Calculated properties

monoclinic I2Pb3Te2 (C2/m, No. 12)
functional: HSE06
computed smallest valence-to-conduction band separation at the same k-point: 1.70 eV